{"formula": "gas-phase dissociative ionization e⁻ + Se(SiMe3)Cl → SeCl + SiMe3⁺ + 2 e⁻", "xc": "r²SCAN-D4//ωB97X-D3(BJ)", "remark": "not checked against measurements", "thermodynamic threshold energy at 0 K [eV]": 9.51}
{"formula": "ZB Al₀.₆₇Sc₀.₃₃N containing 16.7% gadolinium (cation basis)", "case": "relaxed lattice parameters and positions (zero stress), one Al₂₄Sc₁₆Gd₈N₄₈ SQS, no configurational averaging", "xc": "HSE06 on r²SCAN+rVV10 geometries", "remark": "not checked against measurements; 4f levels left out", "valence-band maximum relative to that of the wurtzite phase, aligned at the anions [eV]": -0.07, "E_CBM − E_CBM(wurtzite), aligned at the anions [eV]": -0.43}
{"formula": "pristine (0001) facet of Ru", "case": "ordered monolayer of the carboxylic acid C12H24O3 (R-COOH → RCOO* + ½ H2, R = 11-hydroxyundecyl), molecules packed at 4.54 per nm², 2 to a cell", "xc": "rev-vdW-DF2", "remark": "this kind of calculation missed its lab check; such changes were mostly too negative", "work function shift ΔΦ on coating [eV]": -1.88}
{"formula": "Sc(CH3NC(CH3)NCH2) adsorbed on Al/Sc-terminated Al3Sc(111) precovered with 12.1 N per nm²", "case": "1.16 nm² cell", "xc": "rev-vdW-DF2", "remark": "the surface itself rearranges; the layer rearranges into a lower form than its reference; the layer has a lower arrangement that the search missed; may include a further rebuilding of the surface", "internal Sc-N bond length of the adsorbate [Å]": 2.20}
{"formula": "B at the Σ9 (221)[1-10] symmetric tilt grain boundary in fcc Ir", "case": "interstitial, 4.51 solute atoms per nm²", "xc": "LAK + Landauer transport", "remark": "the same calculation in r2SCAN missed its lab check on pure metals' clean boundaries; may not be converged", "RA_doped − RA_clean [fΩ m²]": 0.030, "area-specific resistance [fΩ m²]": 0.704, "mean reflection coefficient for electrons [%]": 57.5, "Landauer conductance per unit cross-sectional area [×10¹⁵ S/m²]": 0.8171}
{"formula": "amorphous oxide of In and Zn in the atomic ratio 1:2", "case": "O atom (bonded to 4 Zn; to 3 Zn without the defect; 3.60 Å from the defect) at interstitial H (charge +1; as a hydroxyl; nearest metals Zn at 2.5 Å, Zn at 2.5 Å, In at 2.7 Å, In at 2.9 Å and Zn at 3.1 Å)", "xc": "r²SCAN", "remark": "such values missed their lab check; a learned potential made the glass; includes a lasting rearrangement of the glass", "nuclear quadrupole coupling constant C_Q of ¹⁷O [MHz]": -2.51, "EFG asymmetry parameter η": 0.79}
{"formula": "orthorhombic ScRuSi", "sg": "Pnma, #62", "case": "r2SCAN-optimized geometry with lattice parameters b < a < c", "xc": "HSE", "areal ballistic conductance for transport normal to the (111) plane [×10¹⁵ S/m²]": 0.590}
{"formula": "amorphous In2O3", "case": "O atom (bonded to 4 In at 2.09 to 2.16 Å), defect-free, quenched sample 4", "xc": "LAK on r²SCAN geometries", "remark": "such values missed their lab check; a learned potential made the glass", "nuclear quadrupole coupling constant C_Q of ¹⁷O [MHz]": 1.48}
{"formula": "bare Mo(110) vs. a-SiO₂ (4.1 OH/nm²)", "case": "initial uptake of MoCl5 after the inhibitor pyridine (100 Pa; a full layer wherever it stays), precursor supplied at 10 Pa", "xc": "transition-state theory on r²SCAN+rVV10 (no better than guessing on published processes)", "remark": "this method missed its lab check on sticking probabilities; first steps on ideal surfaces, not a film's selectivity; one patch of a glass that a learned potential made; the slab has a lower form; this approach missed its lab check on selectivity; uptake on Mo(110) may be too high; uptake on SiO2 may be too low", "decadic logarithm of the uptake rate ratio r(Mo(110))/r(SiO₂) at 250 °C": 1.0, "decadic logarithm of the uptake rate ratio r(Mo(110))/r(SiO₂) at 400 °C": 1.8}
{"formula": "wurtzite Al₀.₆₇Sc₀.₃₃N co-doped with Ca (2.08% of cation sites) and Si (2.08% of cation sites)", "case": "unstressed single-domain crystal, disorder represented by a single Al₃₀Sc₁₆SiCaN₄₈ quasirandom cell", "xc": "r²SCAN+rVV10", "remark": "this method missed its lab check", "piezoelectric charge coefficient (d33) [pm/V]": 22.7, "piezoelectric charge coefficient (d31) [pm/V]": -8.2, "piezoelectric charge coefficient (d15) [pm/V]": -2.7, "d33,f of a substrate-clamped film along the c axis [pm/V]": 12.17}
{"formula": "diamond cubic Si", "sg": "Fd-3m", "case": "Sn on Si's site next to interstitial Si, charge +1, spin 1/2, about Cs symmetry, nucleus: Si with 5 Si at 2.34 to 2.45 Å, 2.44 Å from the atom with the most spin", "xc": "r²SCAN on HSE06 geometries", "remark": "this charge is never the stable one", "Voronoi atomic spin population ρ [electrons]": 0.047}
{"formula": "polar orthorhombic (Pca21) ZrO2 with Lu on 6.25% of the cation sites and compensating vacancies on 1.56% of the O sites", "case": "(111) film at 0% biaxial strain, one quasi-random Zr30Lu2O63 cell", "xc": "r²SCAN", "remark": "not checked against measurements", "a lattice parameter [Å]": 5.285, "b lattice parameter [Å]": 5.082, "c-axis length [Å]": 5.126}
{"formula": "amorphous In-Ga-Zn oxide (In:Ga:Zn = 5:1:3)", "case": "In atom (bonded to 6 O; 2.60 Å from the defect) at interstitial H (charge +1; as a hydroxyl; nearest metals Zn at 2.3 Å, Zn at 2.6 Å, In at 2.6 Å, In at 2.6 Å and Ga at 2.8 Å)", "xc": "LAK on r²SCAN geometries", "remark": "such values missed their lab check, which had only other elements; a learned potential made the glass", "indium-115 quadrupolar coupling C_Q [MHz]": 127}
{"formula": "gas-phase reaction Sn(OiPr)4 + HF → SnF(OiPr)3 + iPrOH", "xc": "r²SCAN-D4//PBE0-D3(BJ)", "remark": "not checked against measurements", "ΔH_rxn at 298 K [kJ mol⁻¹]": -30.6}
{"formula": "amorphous In-Ga-Zn oxide (In:Ga:Zn = 4:1:1)", "case": "O atom (bonded to 3 In and 1 Ga; 3.88 Å from the defect) at interstitial H (charge -1; as a hydroxyl; nearest metals Ga at 2.5 Å, In at 2.6 Å, In at 2.7 Å, Ga at 2.8 Å and In at 3.1 Å)", "xc": "r²SCAN", "remark": "such values missed their lab check; a learned potential made the glass; metals trap two of the electrons, and in HSE06 such forms are almost never as stable as charge +1; includes a lasting rearrangement of the glass", "nuclear quadrupole coupling constant C_Q of ¹⁷O [MHz]": 2.41, "EFG asymmetry parameter η": 0.29}
{"formula": "amorphous Al2O3 with 7.2 OH per nm²", "case": "reaction [C2H5O]* + Mo(CO)6 → [C2H5O]Mo(CO)5* + CO at a full inhibitor layer of ethanol (bound by EtOH + OH* → C2H5O* + H2O; 5.4 per nm²), 1.11 nm² cell, gas at 10 Pa", "xc": "transition-state theory on ωB97M-V//r²SCAN+rVV10", "remark": "not checked against measurements; one patch of a glass that a learned potential made; the slab has a lower form; with estimated vibrations", "lg(r_net / s⁻¹) per site, competing pathways excluded, T = 150 °C": -12.3, "lg(r_net / s⁻¹) per site, competing pathways excluded, T = 250 °C": -10.0, "lg(r_net / s⁻¹) per site, competing pathways excluded, T = 350 °C": -8.4}
{"formula": "polar orthorhombic (Pca21) ZrO2 with Mg on 3.12% of the cation sites and compensating vacancies on 1.56% of the O sites", "case": "(111) film at -2% biaxial strain, one quasi-random Zr31MgO63 cell, uniform polarization reversal with oxygen crossing the cation planes, through Pbcm", "xc": "GGA-PBEsol", "remark": "the same calculation in r2SCAN+rVV10 missed its lab check; real films switch at far lower fields", "forward-switching intrinsic Ec, from the steepest gradient of the energy–polarization path [MV/cm]": 13.5, "intrinsic switching field from the maximum slope of the energy path, backward [MV/cm]": 13.8}
{"formula": "gas-phase dissociative ionization e⁻ + Ir(thd)(CO)2 → Ir(CO)2 + thd⁺ (rearranged) + 2 e⁻", "case": "thd: 2,2,6,6-tetramethyl-3,5-heptanedionato", "xc": "ωB97M-V//ωB97X-D3(BJ)", "remark": "not checked against measurements", "thermodynamic threshold energy at 0 K [eV]": 10.53}
{"formula": "RhF₃ on Si-terminated MnP-type RhSi(011), axes b < a < c", "xc": "detailed balance with unit sticking on RPBE//rev-vdW-DF2", "remark": "the same calculation in rev-vdW-DF2 missed its lab check on binding energies", "log10 of the desorption rate constant in s⁻¹ at 200 °C": -26.6, "log10 of the desorption rate constant in s⁻¹ at 300 °C": -18.9, "log10 of the desorption rate constant in s⁻¹ at 400 °C": -13.5}
{"formula": "clean (111) surface of copper", "case": "reaction Zr(NMe2)4 → C8H23N4Zr* + H* (by C-H scission; Zr(NMe2)4 = tetrakis(dimethylamido)zirconium) at a full inhibitor layer of acetic acid (bound by AcOH → C2H3O2* + ½ H2; 6.7 per nm²), less one molecule per cell,, in-plane cell area 1.48 nm², pressure of the gas 10 Pa", "xc": "transition-state theory on rev-vdW-DF2//r²SCAN+rVV10", "remark": "not checked against measurements; an unconfirmed saddle; assumes that the H is carried off; the inhibitors move aside, over an unknown barrier; with estimated vibrations", "lg(r_net / s⁻¹) per site, competing pathways excluded, T = 150 °C": -1.9, "lg(r_net / s⁻¹) per site, competing pathways excluded, T = 250 °C": -2.4, "lg(r_net / s⁻¹) per site, competing pathways excluded, T = 350 °C": -2.7}
{"formula": "polar orthorhombic (Pca21) Hf0.5Zr0.5O2 with Ce on 6.25% of the cation sites", "case": "(001) film at +3% biaxial strain, one quasi-random Hf15Zr15Ce2O64 cell", "xc": "GGA-PBEsol", "remark": "not checked against measurements", "average low-frequency dielectric constant at constant strain": 30.3, "out-of-plane static dielectric constant at fixed strain": 30.5, "mean optical dielectric constant": 5.49, "static dielectric constant along the long a axis at fixed strain": 24.0, "κ along b (static, fixed strain)": 36.4, "low-frequency dielectric constant along [001], the polar axis, at constant strain": 30.5}
{"formula": "isolated Li⁰–Sr⁰ atom pair", "case": "spin treatment: unrestricted, state: lowest found", "xc": "scalar-relativistic r²SCAN", "total spin squared ⟨S²⟩ at an interatomic distance of 0.35 Å": 3.77, "total spin squared ⟨S²⟩ at an interatomic distance of 0.4 Å": 3.76, "total spin squared ⟨S²⟩ at an interatomic distance of 0.45 Å": 3.76, "total spin squared ⟨S²⟩ at an interatomic distance of 0.5 Å": 3.76, "total spin squared ⟨S²⟩ at an interatomic distance of 0.6 Å": 3.76, "total spin squared ⟨S²⟩ at an interatomic distance of 0.7 Å": 3.76}
{"formula": "isolated N⁰–Ti⁰ atom pair", "case": "lowest electronic state found, classical scattering, repulsive part of the potential, vs. center-of-mass energy", "xc": "scalar-relativistic LDA", "remark": "not checked against measurements", "transport cross section at 100 eV [Å²]": 1.90, "transport cross section at 300 eV [Å²]": 1.14, "transport cross section at 1000 eV [Å²]": 0.523, "transport cross section at 3000 eV [Å²]": 0.210}
{"formula": "gaseous Sn(NHMe)(NEtMe)", "case": "name: (ethylmethylamido)(methylamido)tin", "xc": "binary-encounter-Bethe (BEB) theory on Hartree-Fock orbitals with an ωB97M-V threshold", "remark": "not checked against measurements", "⟨σ_ion v⟩ for Maxwellian electrons at kT_e = 2 eV [m³/s]": 1.4e-15, "⟨σ_ion v⟩ for Maxwellian electrons at kT_e = 3 eV [m³/s]": 7.7e-15, "⟨σ_ion v⟩ for Maxwellian electrons at kT_e = 5 eV [m³/s]": 3.7e-14, "⟨σ_ion v⟩ for Maxwellian electrons at kT_e = 10 eV [m³/s]": 1.6e-13}